## Al2CCe2Ru2 (C2/m, No. 12)
GGA-PBEsol results
mean distance d_avg of the 2 nearest atoms from the Ce site: 2.685 Å